At the r2SCAN level, K2CuFeF6 in Fm-3m shows a volume of 13.7 Å³/atom. According to HSEsol, SrGe2Cl4 in P-3m1 has a volume of 31.6 Å³/atom. At the r2SCAN level, Ti4MoC5 in I4/m shows a density of 5.71 g/cm³, a cohesive energy of 7.07 eV/atom and a states at Fermi level of 0.28 per eV per atom. At the r²SCAN+U level, Ra2MnSiO6 in P-3m1 shows a calculated band gap of 2.91 eV. According to PBEsol, from the elastic constants, NiNbS2 in P6_3mc has a longitudinal sound speed of a polycrystal of 6.62 km/s, a shear sound speed of a polycrystal of 3.62 km/s and a Debye temperature from the elastic constants of 480 K. According to PBE, LiCuMnS2 in P2_1/m has a calculated least direct gap of 1.02 eV. According to PBEsol, Sc3Pt4Si4 in Immm has a density of 9.75 g/cm³ and a states at Fermi level of 0.35 per eV per atom. According to GW (G0W0 from r²SCAN), SrSm2Se4 in I-42d (remark: 4f levels left out) has a calculated band gap of 3.06 eV.